1. hexagonal MoTe2 (0001) covered by monoclinic MoO2 (010): r²SCAN+rVV10 smallest cross-interface atomic separation 3.20 Å, potential step due to the interface dipole 1.30 eV
2. β-(AlxGa1−x)2O3 (x = 0.25)/β-(AlxIn1−x)2O3 (x = 0.75) heterojunction, (−201) orientation, at the in-plane lattice constant of β-Al0.5Ga1.5O3: a dielectric-dependent hybrid with spin–orbit coupling ΔEc (β-Al1.5In0.5O3 relative to β-Al0.5Ga1.5O3) 0.575 eV, calculated bandgap of β-Al0.5Ga1.5O3 5.55 eV, calculated bandgap of β-Al1.5In0.5O3 6.10 eV
3. P4/mbm Ta3B2(100) on P42/mnm SnO2(100), fit 2: r²SCAN+rVV10 (remark: this method failed a lab check: work of separation) work of separation (WoS) 3.99 J/m^2
4. HfNi2Si2 (I4/mmm), (112) surface, no spin: PBEsol surface formation energy 2.19 J/m^2
5. magnetoplumbite-type SrGa12O19: r2SCAN B0 197 GPa
6. Ca4PtPb3 (P4/mmm): r2SCAN formation energy from the elements -0.72 eV atom⁻¹
7. cubic Ge (100) covered by marcasite-type NiSb2 (101): r²SCAN+rVV10 (remark: this method failed a lab check: work of separation) work of separation (WoS) 1.34 J/m^2
8. tetragonal MgF2 (100) covered by γ′-Cu3Al (100): r²SCAN+rVV10 (remark: this method failed a lab check: work of separation) work of separation (WoS) 0.373 J/m^2